Relaxed structures from a DFT study of B on Al's site next to Sc on Al's site in AlN (P63mc)

They can include metastable forms, forms that only their symmetry keeps from distorting, and reference structures, such as a clean host or a free molecule. Many lattices were held, and may come from another functional. Learned potentials proposed many of the starting structures, and made any amorphous part.

A supercell with the defect (34 Al, 1 B, 36 N and 1 Sc atoms), relaxed in r2SCAN:
72
Lattice="-7.7678 -2.6908 -4.9789 7.7678 2.6908 -4.9789 4.6607 -8.0725 4.9789" pbc="T T T"
N -1.546 -0.903 -7.962
N 1.58 -0.911 -8.04
Al 0.018 -1.798 -7.438
N -1.55 -4.486 -5.62
N 4.668 -4.471 -5.574
N 1.558 -4.442 -5.567
N -3.108 -1.809 -5.581
N 0.031 -1.791 -5.533
N 3.262 -1.733 -5.499
N 4.514 0.6 -5.545
Sc 6.186 1.739 -5.051
Al 4.665 -6.253 -4.978
Al 1.548 -6.241 -4.978
Al -3.092 -3.603 -4.998
Al -0.009 -3.591 -4.98
Al 3.137 -3.566 -4.971
Al -1.554 -0.909 -4.964
Al 1.607 -0.886 -4.978
B 4.601 -0.911 -4.963
N 4.651 -0.898 -3.282
N -4.664 -6.268 -3.075
N -1.557 -6.262 -3.077
N 1.551 -6.282 -3.076
N 4.653 -6.282 -3.075
N 7.769 -6.286 -3.077
N -3.108 -3.613 -3.127
N -0.02 -3.611 -3.078
N 3.101 -3.599 -3.077
N 6.208 -3.595 -3.078
N 1.564 -0.889 -3.093
N 7.765 -0.889 -3.083
N -1.575 -0.916 -3.006
Al 6.195 -1.785 -2.557
Al -3.109 -7.171 -2.492
Al -0.009 -7.172 -2.493
Al 3.1 -7.175 -2.462
Al 6.207 -7.18 -2.493
Al -4.621 -4.479 -2.45
Al -1.591 -4.47 -2.454
Al 1.544 -4.49 -2.486
Al 4.655 -4.488 -2.483
Al 7.764 -4.492 -2.488
Al -3.151 -1.87 -2.477
Al 0.034 -1.816 -2.513
Al 3.125 -1.791 -2.549
Al 9.316 -1.784 -2.489
Al 4.651 0.87 -2.518
N -1.555 -9.872 -0.579
N -0.03 -7.152 -0.589
N 3.09 -7.181 -0.556
N 6.178 -7.18 -0.599
N 1.532 -4.501 -0.587
N 4.654 -4.487 -0.585
N 7.785 -4.522 -0.581
N 10.867 -4.359 -0.63
N 0.139 -1.863 -0.636
N 3.148 -1.795 -0.64
N -1.723 -4.383 -0.527
Al -0.002 -8.963 -0.004
Al 1.534 -6.28 0.007
Al 4.648 -6.279 0.005
Al 7.737 -6.346 0.007
Al -1.593 -6.233 0.005
Al -0.029 -3.602 0.002
Al 3.097 -3.581 -0.009
Al 6.216 -3.589 -0.009
Al 1.61 -0.911 0
N 1.534 -6.269 1.898
N 4.665 -6.275 1.896
N 7.76 -6.281 1.905
Al 6.208 -7.179 2.498
Al 3.097 -7.146 2.473

A supercell with the defect (34 Al, 1 B, 36 N and 1 Sc atoms), relaxed in HSE06:
72
Lattice="-7.7678 -2.6908 -4.9789 7.7678 2.6908 -4.9789 4.6607 -8.0725 4.9789" pbc="T T T"
N -1.545 -0.904 -7.965
N 1.581 -0.911 -8.039
Al 0.018 -1.798 -7.438
N -1.551 -4.486 -5.622
N 4.667 -4.471 -5.574
N 1.558 -4.44 -5.567
N -3.108 -1.809 -5.582
N 0.032 -1.79 -5.532
N 3.27 -1.73 -5.496
N 4.518 0.596 -5.541
Sc 6.186 1.737 -5.051
Al 4.664 -6.253 -4.978
Al 1.548 -6.24 -4.978
Al -3.092 -3.603 -4.998
Al -0.01 -3.591 -4.98
Al 3.138 -3.564 -4.971
Al -1.554 -0.909 -4.964
Al 1.61 -0.886 -4.978
B 4.605 -0.915 -4.964
N 4.651 -0.899 -3.291
N -4.665 -6.266 -3.074
N -1.557 -6.262 -3.076
N 1.551 -6.281 -3.076
N 4.653 -6.282 -3.074
N 7.769 -6.287 -3.077
N -3.109 -3.612 -3.127
N -0.022 -3.612 -3.076
N 3.101 -3.599 -3.077
N 6.208 -3.596 -3.078
N 1.565 -0.888 -3.093
N 7.764 -0.89 -3.083
N -1.575 -0.917 -3.005
Al 3.127 -1.79 -2.552
Al 6.193 -1.785 -2.56
Al -3.109 -7.171 -2.493
Al -0.009 -7.172 -2.494
Al 3.1 -7.176 -2.462
Al 6.207 -7.18 -2.494
Al -1.593 -4.469 -2.452
Al 1.543 -4.49 -2.486
Al 4.655 -4.489 -2.483
Al 7.764 -4.492 -2.488
Al -3.151 -1.871 -2.475
Al 0.035 -1.816 -2.513
Al 9.316 -1.783 -2.489
Al 4.651 0.868 -2.52
Al -4.62 -4.478 -2.448
N -1.555 -9.872 -0.578
N -0.032 -7.15 -0.589
N 3.09 -7.181 -0.555
N 6.178 -7.18 -0.599
N 1.531 -4.501 -0.586
N 4.653 -4.487 -0.584
N 7.786 -4.523 -0.58
N 10.867 -4.363 -0.629
N 0.137 -1.861 -0.634
N 3.15 -1.795 -0.642
N -1.733 -4.378 -0.523
Al -0.002 -8.962 -0.005
Al 1.533 -6.28 0.007
Al 4.648 -6.279 0.004
Al 7.737 -6.349 0.007
Al -1.596 -6.232 0.004
Al -0.03 -3.602 0.002
Al 3.096 -3.58 -0.009
Al 6.216 -3.589 -0.009
Al 1.611 -0.913 -0.001
N 1.534 -6.268 1.899
N 4.665 -6.275 1.897
N 7.761 -6.281 1.905
Al 6.208 -7.179 2.499
Al 3.097 -7.146 2.473

A supercell with the defect (34 Al, 1 B, 36 N and 1 Sc atoms), relaxed in PBEsol:
72
Lattice="-7.7678 -2.6908 -4.9789 7.7678 2.6908 -4.9789 4.6607 -8.0725 4.9789" pbc="T T T"
N -1.544 -0.904 -7.974
N 1.582 -0.912 -8.038
Al 0.018 -1.798 -7.441
N -1.551 -4.487 -5.622
N 4.667 -4.473 -5.574
N 1.559 -4.44 -5.566
N -3.106 -1.809 -5.587
N 0.034 -1.789 -5.533
N 3.276 -1.728 -5.493
N 4.524 0.592 -5.537
Sc 6.184 1.74 -5.052
Al 4.666 -6.255 -4.978
Al 1.548 -6.241 -4.977
Al -3.092 -3.602 -4.998
Al -0.011 -3.591 -4.98
Al 3.137 -3.564 -4.972
Al -1.553 -0.91 -4.965
Al 1.614 -0.887 -4.98
B 4.61 -0.918 -4.961
N 4.652 -0.901 -3.297
N -4.665 -6.266 -3.073
N -1.558 -6.26 -3.075
N 1.551 -6.281 -3.075
N 4.654 -6.283 -3.074
N 7.772 -6.286 -3.077
N -3.109 -3.612 -3.127
N -0.024 -3.612 -3.075
N 3.1 -3.6 -3.076
N 6.207 -3.596 -3.077
N 1.564 -0.888 -3.093
N 7.764 -0.89 -3.082
N -1.576 -0.916 -3.008
Al 3.127 -1.79 -2.553
Al 6.191 -1.785 -2.559
Al -3.11 -7.172 -2.493
Al -0.01 -7.172 -2.494
Al 3.1 -7.176 -2.465
Al 6.209 -7.18 -2.495
Al 1.542 -4.489 -2.486
Al 4.654 -4.489 -2.482
Al 7.764 -4.492 -2.487
Al -3.148 -1.869 -2.472
Al 0.032 -1.813 -2.514
Al 9.315 -1.784 -2.489
Al 4.652 0.866 -2.527
Al -4.619 -4.479 -2.444
Al -1.594 -4.469 -2.449
N -1.553 -9.872 -0.577
N 3.089 -7.182 -0.556
N 6.18 -7.179 -0.6
N -0.033 -7.149 -0.588
N 1.527 -4.498 -0.585
N 4.652 -4.486 -0.582
N 7.786 -4.523 -0.579
N 10.866 -4.367 -0.628
N 0.131 -1.857 -0.632
N 3.148 -1.794 -0.643
N -1.741 -4.375 -0.519
Al 0.001 -8.962 -0.007
Al 1.533 -6.28 0.006
Al 4.649 -6.279 0.003
Al 7.743 -6.348 0.006
Al -1.595 -6.231 0.004
Al -0.037 -3.601 0.002
Al 3.093 -3.578 -0.009
Al 6.216 -3.589 -0.009
Al 1.61 -0.911 0.001
N 1.534 -6.268 1.9
N 4.665 -6.276 1.897
N 7.761 -6.281 1.906
Al 6.208 -7.179 2.499
Al 3.097 -7.148 2.472

A supercell with the defect (34 Al, 1 B, 36 N and 1 Sc atoms), relaxed in RPBE:
72
Lattice="-7.7678 -2.6908 -4.9789 7.7678 2.6908 -4.9789 4.6607 -8.0725 4.9789" pbc="T T T"
N -1.545 -0.904 -7.965
N 1.582 -0.912 -8.039
Al 0.018 -1.798 -7.439
N -1.55 -4.487 -5.623
N 4.668 -4.472 -5.575
N 1.558 -4.44 -5.566
N -3.107 -1.809 -5.583
N 0.034 -1.79 -5.531
N 3.272 -1.731 -5.494
N 4.518 0.593 -5.541
Sc 6.184 1.739 -5.05
Al 4.666 -6.254 -4.978
Al 1.547 -6.24 -4.978
Al -3.091 -3.603 -4.998
Al -0.011 -3.591 -4.98
Al 3.137 -3.565 -4.972
Al -1.553 -0.91 -4.964
Al 1.613 -0.887 -4.98
B 4.608 -0.916 -4.962
N 4.652 -0.899 -3.292
N -4.665 -6.266 -3.074
N -1.557 -6.261 -3.076
N 1.551 -6.282 -3.076
N 4.653 -6.283 -3.074
N 7.771 -6.285 -3.077
N -3.108 -3.613 -3.128
N -0.023 -3.613 -3.075
N 3.1 -3.6 -3.076
N 6.208 -3.596 -3.077
N 1.564 -0.888 -3.093
N 7.764 -0.89 -3.082
N -1.576 -0.916 -3.008
Al 3.127 -1.79 -2.552
Al 6.192 -1.784 -2.559
Al -3.109 -7.171 -2.493
Al -0.009 -7.172 -2.494
Al 3.1 -7.175 -2.463
Al 6.208 -7.18 -2.495
Al 1.543 -4.489 -2.486
Al 4.654 -4.489 -2.483
Al 7.763 -4.492 -2.487
Al -3.15 -1.869 -2.475
Al 0.033 -1.814 -2.515
Al 9.315 -1.783 -2.49
Al 4.652 0.866 -2.521
Al -4.62 -4.479 -2.446
Al -1.593 -4.469 -2.45
N -1.554 -9.872 -0.577
N 3.089 -7.182 -0.554
N 6.178 -7.179 -0.6
N -0.033 -7.15 -0.589
N 1.529 -4.5 -0.585
N 4.653 -4.486 -0.583
N 7.786 -4.524 -0.579
N 10.867 -4.362 -0.629
N 0.137 -1.86 -0.634
N 3.15 -1.795 -0.643
N -1.737 -4.375 -0.52
Al -0.001 -8.961 -0.006
Al 1.532 -6.28 0.006
Al 4.648 -6.279 0.004
Al 7.74 -6.347 0.006
Al -1.594 -6.23 0.004
Al -0.034 -3.603 0.001
Al 3.094 -3.579 -0.01
Al 6.217 -3.589 -0.009
Al 1.612 -0.911 0
N 1.533 -6.268 1.899
N 4.666 -6.275 1.897
N 7.761 -6.281 1.906
Al 6.208 -7.179 2.499
Al 3.097 -7.147 2.471
